First-principles data

[TeO₂(C₆H₄O₂)(OH)₂]²⁻ anion in water, octahedral, singlet, ligand bound by 2 phenolic O; ligand, in any protonation state: catecholate
functional: B3LYP-D4/C-PCM with no outer waters
shortest bond length from Te to the ligand's phenolic O: 2.099 Å
longest bond length from Te to the ligand's phenolic O: 2.114 Å
shortest bond length from Te to oxo: 1.863 Å
longest bond length from Te to oxo: 1.868 Å
bond length from Te to hydroxide: 2.039 Å